Calculated properties

With GGA-PBEsol, we obtain for rhombohedral Sc4HfN4 (No. 166) a total magnetic moment per atom of 0.00 μ_B/atom.
With r2SCAN+rVV10, we obtain for monoclinic In5As3S3 (No. 8) a total magnetic moment per atom of 0.00 μ_B/atom.
Calculations on hexagonal LaMgGa (No. 189) with r2SCAN meta-GGA yield a total magnetic moment per atom of 0.00 μ_B/atom.
With r2SCAN meta-GGA, we obtain for monoclinic Ti5VC3 (No. 12) a total magnetic moment per atom of 0.00 μ_B/atom.
With HSE06 hybrid DFT, we obtain for monoclinic HgCd2S3 (No. 9) a total magnetic moment per atom of 0.00 μ_B/atom.
With r2SCAN meta-GGA, we obtain for orthorhombic La3AlC3 (No. 62) a total magnetic moment per atom of 0.00 μ_B/atom.
Calculations on rhombohedral LiNi2Cu3 (No. 166) with r2SCAN+rVV10 (remark: the magnetic order is undecided) yield a total magnetic moment per atom of 0.00 μ_B/atom.
Calculations on monoclinic YCu2Ga3 (No. 12) with r2SCAN+rVV10 yield a total magnetic moment per atom of 0.00 μ_B/atom.
Calculations on Ta5Ge3 (I4/mcm) with GGA-PBEsol yield a total magnetic moment per atom of 0.00 μ_B/atom.
Calculations on orthorhombic Mg2HgSe3 (No. 36) with r2SCAN+rVV10 yield a total magnetic moment per atom of 0.00 μ_B/atom.
With r2SCAN meta-GGA, we obtain for monoclinic Ba2Rh2Pb (No. 15) a total magnetic moment per atom of 0.00 μ_B/atom.
Calculations on orthorhombic ErMn2O5 (No. 55) with r2SCAN meta-GGA (remark: 4f moments left out) yield a total magnetic moment per atom of 0.00 μ_B/atom.
Calculations on rhombohedral ZrNb3C4 (No. 166) with r2SCAN+rVV10 yield a total magnetic moment per atom of 0.00 μ_B/atom.
Calculations on Co3Si (P63/mmc) with r2SCAN meta-GGA yield a total magnetic moment per atom of 0.99 μ_B/atom.
With r2SCANh, we obtain for monoclinic Tl7AgTi8W8O40F8 (No. 8) a total magnetic moment per atom of 0.00 μ_B/atom.
With r2SCAN meta-GGA, we obtain for hexagonal Sc2AlB6 (No. 191) a total magnetic moment per atom of 0.00 μ_B/atom.
With r2SCAN+rVV10, we obtain for dolomite (CaMg(CO3)2) a total magnetic moment per atom of 0.00 μ_B/atom.
With r2SCAN meta-GGA, we obtain for orthorhombic LaCuGe2 (No. 63) a total magnetic moment per atom of 0.00 μ_B/atom.
With r2SCAN+rVV10, we obtain for K3GdI3Cl3 (R3) (remark: the magnetic order is undecided) a total magnetic moment per atom of 0.70 μ_B/atom.
Calculations on monoclinic Sr3Ga2O6 (No. 14) with r2SCAN meta-GGA yield a total magnetic moment per atom of 0.00 μ_B/atom.
Calculations on monoclinic Sc3SiTe2 (No. 12) with r2SCAN+rVV10 yield a total magnetic moment per atom of 0.00 μ_B/atom.
Calculations on monoclinic TiS3 (No. 11) with vdW-DF-cx yield a total magnetic moment per atom of 0.00 μ_B/atom.
Calculations on tetragonal K2In7Bi (No. 99) with r2SCAN+rVV10 yield a total magnetic moment per atom of 0.00 μ_B/atom.
With HSE06 hybrid DFT, we obtain for chalcopyrite ZnGeAs2 (No. 122) a total magnetic moment per atom of 0.00 μ_B/atom.